Simulation summary

compound & symmetry & method & magnetization M [μB/atom] \\
\hline
Ba2 Si1 & Fm-3m & HSE06 & 0.0 \\
Cs1 Ge2 Sc2 & I4/mmm & r²SCAN+rVV10 & 0.0 \\